Simulation summary

## acetone adsorbed on diamond(100)-(2×1), with one H on each dimer atom, coverage 0.99 × 10¹⁴ cm⁻², molecular state
RPBE-D3//r2SCAN+rVV10 results
remark: not checked against measurements
adsorption energy, defined as E(adsorbate/surface) − E(surface) − E(free adsorbate): -0.31 eV

## pristine molybdenum (110) substrate, Si atom (bonded to 4 Mo of the surface) of reacted SiCl2 (split into Si (on Mo) and 2 × Cl (on Mo)), at a coverage of 0.89/nm²
PBEsol ΔSCF on r2SCAN+rVV10 geometries results
remark: not checked against measurements; other products may be lower
Si 2p3/2 CLS relative to Si coordinated to 2 Cl in an isolated SiCl₂ molecule, with the pre-adsorption surface work function added: -6.08 eV

## single In dopant replacing a host atom 2.2 Å under the Ir(111) surface
BEEF-vdW on rescaled rev-vdW-DF2 geometries results
remark: the same calculation in rev-vdW-DF2 missed its lab check on pure metals
substitutional incorporation energy (In source: gaseous InH₃ minus 3/2 H₂, Ir sink: crystalline Ir): -1.51 eV
E_seg (vs. equivalent site 4.4 Å deep, negative when this site is preferred): -0.29 eV

## an isolated pair of neutral P and Nb atoms, lowest electronic state found, relative to the separate atoms
scalar-relativistic LDA results
remark: not checked against measurements
pair potential V(r) at r = 1.8 Å: -3.248 eV
pair potential V(r) at r = 2 Å: -5.113 eV

## Al(ads) on Ni₂Al₃(101̄1) with Al termination, 1.21 nm² surface supercell
optB88-vdW//rev-vdW-DF2 results
remark: not checked against measurements
average formation energy per adsorbate at a coverage of 0.8 nm⁻², relative to bulk Al: -0.17 eV
average formation energy per adsorbate at a coverage of 2.5 nm⁻², relative to bulk Al: -0.21 eV
average formation energy per adsorbate at a coverage of 4.1 nm⁻², relative to bulk Al: -0.16 eV

## gaseous WCpH, name: (cyclopentadienyl)hydridotungsten
ωB97M-V//ωB97X-D3(BJ) results
W 5d weight in the hole orbital created by vertical ionization: 78 %
C 2p weight in the hole orbital created by vertical ionization: 20 %
rms radius of the orbital vacated by ionization without geometry relaxation: 1.6 Å

## dissociative electron attachment to gas-phase ZrH producing Zr⁻ and H
PBE0-D3(BJ)//ωB97X-D3(BJ) results
remark: not checked against measurements; a ground state's spin is unsure; an atom's spin-orbit lowering may be too small
minimum energy thermochemically required for the reaction at 0 K: 2.21 eV

## the gas-phase dissociative ionization e⁻ + BMe(OtBu) → B(OtBu)⁺ (as loosely held pieces) + CH3 + 2 e⁻
PBE0-D3(BJ)//ωB97X-D3(BJ) results
remark: not checked against measurements
minimum energy thermochemically required for the reaction at 0 K: 10.59 eV

## third intermediate in the aqueous cleavage of the Si-N bond of Si(NH2)2(OH)-NHSiH3 (a cluster model of silicon nitride) by HF with H3PO4, 3 further explicit waters, etchant at 1 mol/L, its parts already together, associative path; at this point: adduct
ωB97M-V/SMD//B3LYP-D4 results
Wiberg bond index of the Si–N bond to the leaving group: 0.45
central Si atomic charge (IAO): 1.81 e
intrinsic atomic orbital (IAO) charge of the departing nitrogen: -0.93 e
Wiberg bond index of the newly formed Si–F bond: 0.48

## the gas-phase dissociative electron attachment e⁻ + PS2 → PS + S⁻
r2SCAN-D4//ωB97X-D3(BJ) results
remark: not checked against measurements
minimum energy thermochemically required for the reaction at 0 K: 1.39 eV

## methylated amorphous SiO₂ with 2.8 Si-CH₃/nm² and 1.4 OH/nm² (model of SiOCH), reaction CF3COOH → C2HO2F3(CH3)* (in which the surface's Si-C bond parts, with what it took from the surface in brackets), 1.45 nm² surface unit cell
ωB97M-V//r2SCAN+rVV10 results
remark: not checked against measurements; one patch of a glass that a learned potential made; the slab may have a lower form
reaction energy before product desorption, relative to the separated reactants: -1.75 eV

## clean (111) surface of copper, reaction Hf(OiPr)4 → Hf(OiPr)3* + OiPr* (Hf(OiPr)4 = tetraisopropoxohafnium) at a full inhibitor layer of acetylacetone (enol) (bound by Hacac → C5H7O2* + ½ H2; 2.7 per nm²), less one molecule per cell,, 1.48 nm² surface unit cell
r2SCAN+rVV10 results
remark: not checked against measurements; a product has no bond to the surface, and might desorb; the inhibitors move aside, over an unknown barrier
reaction energy before product desorption, relative to the separated reactants: -1.64 eV

## dissociative ionization of gas-phase BFBr by electron impact to give BBr⁺ + F + 2e⁻
CCSD(T)//ωB97X-D3(BJ) results
remark: not checked against measurements
minimum energy thermochemically required for the reaction at 0 K: 15.07 eV

## one additional H atom incorporated in an amorphous W₂N matrix, one simulation box, in the deepest energy well, surrounded by W at 1.94, 1.96 and 1.98 Å
r2SCAN results
remark: a learned potential made the glass
Bader atomic charge q(H): -0.43 e
H partial volume (approx.): 0.8 Å³
largest shift in a host atom's position (one nitrogen atom): 0.09 Å

## the aqueous conversion of C3H3O4⁻ (singlet, closed by a hydrogen bond from an acidic OH to another of its oxygens, protonated at carboxyl O) to C3H3O4⁻ (singlet, protonated at carboxyl O), ligand, in any protonation state: malonate
ωB97M-V/SMD//B3LYP-D4 with no outer waters results
remark: not checked against measurements
ΔG°(25 °C): 22.6 kJ/mol

## pseudomorphic Fe/TiN(100) with a clean substrate surface
PBEsol results
remark: the same calculation in r2SCAN+rVV10 missed its lab check on wetting
incremental formation energy per atom of layer 1 vs. unstrained bulk metal (negative values indicate wetting): 1.47 eV
energy per atom to add ML 2, referenced to strain-free bulk metal: -0.50 eV
energy per atom to add ML 3, referenced to strain-free bulk metal: 0.24 eV
Δγ = (E_ML/sub − E_sub − N E_bulk)/A: 2.63 J/m²
adsorption energy per atom of the first monolayer, free-atom reference (positive = exothermic): 4.19 eV